Calculated properties

Calculations on NpF4 (neptunium tetrafluoride) (space group I422, no. 97) with HSE yield a net magnetization of 0.60 μ_B/atom.
Calculations on NdMnPdGe2 (space group I-4m2, no. 119) with r²SCAN yield a formation energy from the elements of -0.78 eV/atom.
With GGA-PBE, we obtain for K2CdO2 (space group Pbcn, no. 60) a net magnetization of 0.00 μ_B/atom.
Calculations on La3WN5 (space group I4/mcm, no. 140) with r²SCAN+rVV10 yield a crystallographic density D_x of 7.91 g/cm³, a decomposition energy (negative if stable) of -22 meV atom⁻¹ and an energy of cohesion of 6.51 eV/atom.
With r²SCAN, we obtain for Cs2Co2O5 (space group P63, no. 173) an average volume per atom of 22.9 Å³/atom.
With r²SCAN+U, we obtain for Fe2MoO4 (space group P4122) a crystallographic density D_x of 5.53 g/cm³ and a decomposition energy (negative if stable) of 11 meV atom⁻¹.
With r²SCAN, we obtain for Sc3In3Sn4 (space group Amm2, no. 38) a formation energy from the elements of -0.42 eV/atom.
With GGA-PBE, we obtain for BaSn (space group P212121, no. 19) a net magnetization of 0.00 μ_B/atom.
Calculations on K2RuF6 (space group C2/m) with r²SCAN+rVV10 yield a highest magnetic moment on any atom of 1.15 μ_B, a net magnetization of 0.00 T and an energy of the lowest non-ferromagnetic order relative to the ferromagnetic state of -1 meV per magnetic atom.
With HSE06 with spin-orbit coupling, we obtain for Li3ScCuGa3 (space group R3m, no. 160) a calculated band gap E_g of 0.00 eV.
With r²SCAN, we obtain for GdAuAl (space group Pnma, no. 62) an average volume per atom of 21.2 Å³/atom.
Calculations on Mn2NiN (space group I4/mmm) with r²SCAN+rVV10 yield a crystallographic density D_x of 6.95 g/cm³, a decomposition energy (negative if stable) of 332 meV atom⁻¹, an energy of cohesion of 4.31 eV/atom and a density of states at the Fermi level of 0.34 per eV per atom.